substrate-free HfO2 film with a thickness of 8 cation layers, cut parallel to the (011) plane of the polar Pca21 crystal, P ∥ c, 3 × (O → NH) per face, 37 Å² cell by r2SCAN on r2SCAN+rVV10 geometries (remark: not checked against measurements) => total energy of the corresponding bulk phase relative to the bulk m-phase (P21/c) 61.7 meV per cation
freestanding Hf0.5Zr0.5O2 membrane with (100) faces and 8 cation layers, derived from the tetragonal P42/nmc polymorph, Miller indices referred to a 3.6 × 3.6 × 5.2 Å cell, alternating Hf and Zr planes, 1 O replaced by NH per 37 Å² cell on each surface by HSE06 on r2SCAN+rVV10 geometries (remark: not checked against measurements) => total energy of the corresponding bulk phase relative to the bulk m-phase (P21/c) 124.3 meV per cation